| compound | space group | functional | result |
|---|---|---|---|
| lithium tin bromide (Li2SnBr6) | R-3 | vdW-DF3-opt2 | ρ 4.30 g/cc; energy above the lowest-energy combination of other phases -29 meV/atom |
| erbium nickel antimonide (Er2NiSb2) | P-4m2 | DFT-r2SCAN | volume 24.0 Å³/atom |